Simulation summary

With DFT-r2SCAN, we obtain for MnTe in Cmc21, No. 36 a net moment of 0.00 μB per atom.

With DFT-PBEsol, we obtain for HfZrNi4B4 in Cmmm, No. 65 (+3.6% shear deformation between [001] and [010]) (remark: without LO-TO splitting) a top optical phonon of 709 cm⁻¹.

With DFT-r2SCAN, we obtain for AlB6N4P3 in R3m, No. 160 (+1.5% isotropic strain within the (0001) plane) a lowest optical phonon at the zone centre (negative if imaginary) of 107.9 cm⁻¹.

With HSE06+BSE, we obtain for Sr2CdI6 in P-31m, No. 162 (at a pressure of 3 GPa) a refractive index at 589 nm with excitons of 2.326.

With PET-OMAD-S (machine-learned potential), we obtain for AgTl3As2Se2 in P-4m2, No. 115 an elastic constant C44 of 23.36 GPa, a Poisson's ratio (Hill average) of 0.339, a longitudinal speed of sound in a polycrystal of 3.071 km/s, a transverse speed of sound in a polycrystal of 1.517 km/s and an elastic Debye temperature of 164.3 K.

Calculations on MoPt2 in Immm, No. 71 with DFT (LDA) (remark: without LO-TO splitting) yield a top optical phonon of 194 cm⁻¹.

Calculations on L12 MnNi3 in Pm-3m, No. 221 (+2% strain applied along the [001] axis) with MEAM (force field) (remark: without LO-TO splitting) yield a top optical phonon of 318 cm⁻¹.

Calculations on InGaAlAs3 in Cm, No. 8 with DSH yield a theoretical band gap of 1.56 eV.

With DFT-HSE06, we obtain for V6Ge2P in P-62m, No. 189 a theoretical band gap of 0.00 eV.

With DFT-PBEsol, we obtain for SiC in P3m1, No. 156 (-1.5% isotropic strain within the (11-20) plane) a lowest optical phonon at the zone centre (negative if imaginary) of 161.9 cm⁻¹.

Calculations on YCu3Ge in P4mm, No. 99 with DFT-HSE06 yield a density of states within about 0.2 eV of the Fermi level of 0.328 states/eV per atom.

With DFT-HSE06, we obtain for Zn2Si in Fm-3m, No. 225 (+2% isotropic strain within the (001) plane) a density of states within about 0.2 eV of the Fermi level of 0.168 states/eV per atom, a mean Fermi velocity of 10.27 10⁵ m/s, an energy relative to the unstrained cell of 4.657 meV/atom and a mean in-plane stress, positive in tension of 1.769 GPa.

With rev-vdW-DF2, we obtain for CaSb2S4 in R-3m a volume of 24.2 Å³ per atom.

With DFT-HSE06, we obtain for TiZrMoSi6 in P2, No. 3 a density of states within about 0.2 eV of the Fermi level of 0.209 states/eV per atom.

Calculations on Cu3Ni3Sn2 in Fmmm, No. 69 (+1.5% isotropic strain within the (100) plane) with PET-OMat-S (machine-learned potential) yield a lowest optical phonon at the zone centre (negative if imaginary) of 51.01 cm⁻¹.

With DFT-r2SCAN, we obtain for KLaTi2O6 in C2/m, No. 12 (+2% axial strain along [010] at fixed cross-section) a lowest optical phonon at the zone centre (negative if imaginary) of 31.25 cm⁻¹, a mean electronic relative permittivity of 3.469 and a long-wavelength refractive index (mean over directions) of 1.863.

With r²SCANh, we obtain for AgAlS2 in P-4m2, No. 115 a theoretical smallest direct gap of 2.754 eV. Measurements on AgAlS2 (chalcopyrite, I-42d) find a band gap of 3.13 eV.

Calculations on YCu3AgZn2 in Fmm2 with DFT-r2SCAN yield a density of 8.006 g/cm³, a mean distance to the nearest neighbour of 2.538 Å, a lattice constant a of 5.024 Å, a lattice constant b of 9.393 Å, a lattice constant c of 9.110 Å and a mean distance from Cu to its 11 nearest neighbours of 2.742 Å.

With DFT-r2SCAN, we obtain for Ti2NbZn3 in P4/mmm, No. 123 a lattice constant a of 2.828 Å, a lattice constant c of 11.55 Å, a density of 6.912 g/cm³ and a mean distance to the nearest neighbour of 2.765 Å.

With r²SCAN+rVV10, we obtain for TaRu in Pmmn, No. 59 (cell parameters taken from MoRu) a density of states within about 0.4 eV of the Fermi level of 1.031 states/eV per atom.

Calculations on Ru3Al in Fm-3m, No. 225 with AM05 yield a density of states within about 0.2 eV of the Fermi level of 0.983 states/eV per atom, a mean Fermi velocity of 2.174 10⁵ m/s, a spin polarisation near the Fermi level of 0.53 % and a largest spin moment on one atom of 0.856 μB.

Calculations on PbCd2S2Se in Cmc21, No. 36 with PET-MAD-S 1.6 (machine-learned potential) yield a volume of 28.9 Å³ per atom.

Calculations on SnSi3CGe3 in Amm2, No. 38 with mBEEF yield an energy of formation of 0.47 eV per atom.

Calculations on BaCu2Al in R-3m, No. 166 (+2.25% axial strain along [0001] at fixed cross-section) with r²SCAN+D3(BJ) yield a density of states within about 0.2 eV of the Fermi level of 0.472 states/eV per atom and a mean Fermi velocity of 6.182 10⁵ m/s.